{"formula": "Fe5Co", "sg": "P-3m1, #164", "case": "Zn at the Co position, 12.5% Zn substitution", "xc": "DFT (r2SCAN)", "near-Fermi-level density of states (DOS, window half-width ≈ 0.4 eV) [states/eV per atom]": 0.994, "spin polarisation near the Fermi level [%]": -73.37, "total spin magnetic moment of the cell [μB]": 123.8, "maximum site-projected spin moment [μB]": 2.892}
{"formula": "alpha-PbO2-type germanium oxide", "case": "P at the O position, 1 out of 16", "xc": "DFT (r2SCAN)", "lattice parameter along the a axis [angstrom]": 4.443, "cell parameter along the b axis [angstrom]": 5.611, "lattice constant c [angstrom]": 4.896, "average bond length at the dopant site (3 nearest neighbors) [angstrom]": 2.049, "relative change in mean atomic volume [%]": 11.16}
{"formula": "Zn3Mo2O9", "sg": "P21/m, #11", "case": "vanadium at the Mo position (site 1 of 2), 1 out of 4", "xc": "hybrid DFT (HSE06)", "remark": "doubtful", "total spin magnetic moment of the cell [μB]": 0.252, "maximum site-projected spin moment [μB]": 0.067}
{"formula": "MoCoNi", "sg": "P3m1", "case": "(11-20) surface, 5.2 Å film", "xc": "PBEsol+DMFT", "largest screened d-shell local moment in the paramagnetic phase [μB]": 0.748, "max. instantaneous d moment [μB]": 1.830, "mass enhancement m*/m": 1.819}
{"formula": "ilmenite-type zinc metatitanate", "case": "Ga at the Zn position, 1 out of 8", "xc": "DD-RSH-CAM", "remark": "doubtful: the k-mesh, or the interpolation on it, may be too coarse", "computed widest gap in the density of states around EF [eV]": 4.947, "computed HOMO-LUMO gap [eV]": 0.624, "experiment": "undoped ZnTiO3 (R-3): band gap 3.1 eV"}
{"formula": "Ag2GeS2Te", "sg": "Imm2, #44", "case": "(010)-oriented surface, 5.9 Å thick film", "xc": "DFT (r2SCAN)", "surface formation energy [J/m2]": 0.3}
{"formula": "MgZr3Ti2", "sg": "P4/mmm, #123", "case": "neutral vacancy on the Mg sublattice, cell size N_atoms = 24", "xc": "DFT-PBEsol", "near-Fermi-level density of states (DOS, window half-width ≈ 0.4 eV) [states/eV per atom]": 1.188}
{"formula": "Mg2ZrO4", "sg": "Fd-3m, #227", "case": "neutral Mg antisite on the Zr site, cell size N_atoms = 28", "xc": "DFT-PBEsol", "computed widest gap in the density of states around EF [eV]": 4.318, "computed HOMO-LUMO gap [eV]": 0.000}
{"formula": "SrPdAuGa2", "sg": "Cmme, #67", "case": "neutral vacancy on the Pd sublattice, relative to the pure elements, supercell of 30 atoms", "xc": "OFR2", "remark": "doubtful: it includes the strain energy of another functional's geometry", "defect formation energy [eV]": 1.5}
{"formula": "Y2Sc4O9", "sg": "Cm, #8", "case": "neutral interstitial O, relative to the pure elements, supercell of 30 atoms", "xc": "SevenNet-0 (machine-learned potential)", "defect formation energy [eV]": 1.3}
{"formula": "ScAl2B3N6", "sg": "Cm", "case": "O substituting for N (site 3 of 6), 8.33% O", "xc": "DFT-PBEsol", "lattice parameter along the a axis [angstrom]": 11.05, "cell parameter along the b axis [angstrom]": 2.835, "lattice constant c [angstrom]": 6.777, "average bond length at the dopant site (2 nearest neighbors) [angstrom]": 1.629, "relative change in mean atomic volume [%]": 0.716}
{"formula": "AgAlSiTe2Se2", "sg": "C2", "xc": "DFT (r2SCAN)", "ΔEf [eV atom⁻¹]": -0.5}
{"formula": "IrCo2NiGa4", "sg": "R-3m, #166", "case": "(10-10)-oriented surface, 4.7 Å thick film", "xc": "DFT (r2SCAN)", "total magnetic moment per atom [Bohr magnetons per atom]": 0.4}
{"formula": "MgSc2HfO6", "sg": "R3, #146", "case": "neutral vacancy on the Sc sublattice (site 1 of 2), relative to the pure elements, supercell of 40 atoms", "xc": "OFR2", "remark": "doubtful: it includes the strain energy of another functional's geometry", "defect formation energy [eV]": 12.7}
{"formula": "In2Ga4Te5Se", "case": "As at the Te position (site 3 of 5) in a sheet, 1 out of 15", "xc": "HSE12", "remark": "doubtful", "ionization potential (IP) [eV]": 5.5}
{"formula": "Cd2Zn2Se3Te", "sg": "R3m", "xc": "DFT-PBEsol", "computed widest gap in the density of states around EF [eV]": 0.389, "computed HOMO-LUMO gap [eV]": 0.389}
{"formula": "La4H8Br3Cl", "sg": "Pm, #6", "xc": "HSE06+D3", "excess enthalpy over a mechanical mixture of R-3m LaH2Br and R-3m LaH2Cl [meV atom⁻¹]": 0.418}
{"formula": "Y2SbTe", "sg": "P4/mmm, #123", "xc": "TM", "near-Fermi-level density of states (DOS, window half-width ≈ 0.2 eV) [states/eV per atom]": 0.379, "Fermi velocity averaged over the Fermi surface [10⁵ m/s]": 7.115}
{"formula": "Y3ZnGa2", "sg": "P-3m1, #164", "xc": "DFT (r2SCAN)", "ΔEf [eV atom⁻¹]": -0.6}
{"formula": "TiRhCuSn", "sg": "F-43m, #216", "case": "neutral Ti antisite on the Cu site, relative to the pure elements, supercell of 32 atoms", "xc": "DFT (r2SCAN)", "defect formation energy [eV]": -0.5}
{"formula": "Hf4AlGe7", "sg": "C2", "case": "neutral Hf vacancy (next to 2 Al and 8 Ge), 48-atom cell", "xc": "r2SCAN+SOC", "near-Fermi-level density of states (DOS, window half-width ≈ 0.4 eV) [states/eV per atom]": 0.256}
{"formula": "Ti4NbGe3", "sg": "I4/mcm, #140", "case": "(101)-oriented surface, 9.0 Å thick film", "xc": "DFT (r2SCAN)", "vacuum work function [eV]": 3.8}
{"formula": "Cd3ZnS3Te", "sg": "Cm", "case": "(010) surface, 4.1 Å film", "xc": "PET-MAD-S 1.6 (machine-learned potential)", "surface formation energy [J/m2]": 0.3}
{"formula": "BaIr2PdGa4", "sg": "R-3m, #166", "case": "neutral vacancy on the Pd sublattice, relative to the pure elements, supercell of 32 atoms", "xc": "DFT-PBEsol", "remark": "doubtful", "defect formation energy [eV]": 1.0}
{"formula": "BaAg2Sb2", "sg": "Cmme", "case": "Sr substituting for Ba, 1 in 6", "xc": "r2SCAN+SOC", "near-Fermi-level density of states (DOS, window half-width ≈ 0.4 eV) [states/eV per atom]": 0.290}
{"formula": "Ag2Cu3", "sg": "I4/mmm, #139", "xc": "EAM (force field)", "lowest zone-centre optic mode frequency (negative when imaginary) [cm^-1]": 84.77}
{"formula": "Co8Al3Si5", "sg": "P1, #1", "xc": "PET-OMat-S (machine-learned potential)", "aggregate shear-wave velocity VS [km/s]": 4.097, "θD from elastic constants [K]": 605.5}
{"formula": "Pd4Ag5", "sg": "I4/mmm, #139", "case": "(001)-oriented surface, 4.0 Å thick film", "xc": "DFT (r2SCAN)", "mean distance to the closest neighbouring atom [angstrom]": 2.747, "film thickness (nucleus to nucleus) [angstrom]": 2.209, "shortest interatomic distance d_min [angstrom]": 2.714}
{"formula": "Pt5Cu4", "sg": "P1, #1", "case": "neutral vacancy on the Pt sublattice (site 5 of 5), 36-atom supercell, Pt-rich conditions", "xc": "PET-OMat-S (machine-learned potential)", "defect formation energy [eV]": 1.4}
{"formula": "CrMo2C2", "sg": "C2/m, #12", "xc": "DFT-PBEsol", "bulk modulus B0 [GPa]": 285}
{"formula": "NaCuF3", "sg": "Pnma", "xc": "DFT-PBEsol", "remark": "doubtful: it relaxed to a cell whose proportions differ from the given one's by over 8%", "computed energy band gap [eV]": 0.0}
{"formula": "NbPd2", "case": "(110) film, about 9 Å thick, with Hf for the outermost Nb", "xc": "vdW-DF3-opt1", "vacuum work function [eV]": 4.5}